With GFN1-xTB (tight binding), we obtain for W3MoS8 [P-6m2] (ε_biax = -2.25% in the (0001) plane, all other strains zero) a strain energy per atom of 13.05 meV per atom and a mean in-plane normal stress in the tension-positive convention of -5.681 GPa.
Calculations on TiO2-II (+1% axial strain along [001] at fixed cross-section) with vdW-DF-C09 yield a strain energy per atom of 1.172 meV per atom and a uniaxial stress σ (positive in tension) of 3.667 GPa.
Calculations on TiMo [R-3m] with PBEsol yield a DOS within ~0.2 eV of EF of 1.239 states/eV per atom.
With LDA, we obtain for Cu6SbAsS8 [Pm] (ε_biax = +2.4% in the (100) plane, all other strains zero) a computed energy band gap of 0.00 eV.
Calculations on K5CuSe3 [P-62m] (biaxially strained by +1.5% in the (0001) plane) with PBEsol yield a lattice parameter along the a axis of 8.769 Å, a c-axis lattice parameter of 4.834 Å, a crystallographic density Dx of 2.558 g/cm³, a mean nearest-neighbor separation of 2.879 Å, a shortest bond length from Se to its first coordination sphere of 2.406 Å and a longest Se–neighbour distance in the first coordination sphere of 2.406 Å.
With PBE, we obtain for PbHfO2S [P4/mmm] (remark: doubtful) a directionally averaged hole effective mass (harmonic mean) of 0.287 m_0.
Calculations on WMo2VSe8 [P-6m2] with PBE+D3(BJ) yield a formation energy from the elements of -0.66 eV atom⁻¹.
With PBEsol, we obtain for KNaGa2Te4 [I422] (+1% uniaxial strain along [110]) a volume of 29.5 Å^3/atom.
Calculations on SrPbZr2O6 [Pmm2] with SevenNet-l3i5 (machine-learned potential) yield a lowest optical-branch frequency at the BZ center (negative for an imaginary mode) of 58.30 1/cm.
Calculations on MnN [P6_3/mmc] with PBEsol (remark: not the ground state) yield a volume of 8.0 Å^3/atom.
With PBE, we obtain for 2H-CuGaO2 [P6_3/mmc] a lowest optical-branch frequency at the BZ center (negative for an imaginary mode) of 52.59 1/cm.
Calculations on a sheet of GeTe (+1% biaxial strain in its plane) with HSE03 yield a computed energy band gap of 0.92 eV.